B31 NiSi(100) surface, 7.6-Å-thick slab; PBEsol; mean NN distance 2.263 Å; vertical distance between the film's topmost and bottommost nuclei 6.621 Å; closest atom–atom distance 2.230 Å
Ca2N3V(001) surface (space group C2/c), 17.2-Å-thick slab; r²SCAN; CBM depth below vacuum 2.7 eV
GeO4Si (space group C2); SevenNet-l3i5 (machine-learned potential); enthalpy of formation -2.2 eV/atom
In2NAs (space group P3m1), (11-20) surface, 7.7 Å film; PBE+D3; ionization potential 4.9 eV
BrCs3I2(100) surface (space group Cmmm), 12.6-Å-thick slab; PBE+D3(BJ) (remark: doubtful: it includes the strain energy of another functional's geometry); surface energy γ 0.2 J m⁻²
Ca4OP2(100) surface (space group I4/mmm), 4.5-Å-thick slab; r²SCAN; ionization potential 3.2 eV
AlGa3N4 (space group Pm-3m); WC; computed bandgap 0.8 eV [observed: Al0.25Ga0.75N (alloy): optical gap = 4.2 eV (film, nanostructure, 10 K, approximate absorption edge, waveguide layer in GaN quantum dot heterostructure, photoluminescence excitation)]
zinc-blende GaAs (space group F-43m), (110) surface, 12.1 Å film; r²SCAN; ionization potential 5.2 eV [observed: ionisation energy = 5.56 eV (single crystal, (110) face, cleaved surface, photoelectric yield)]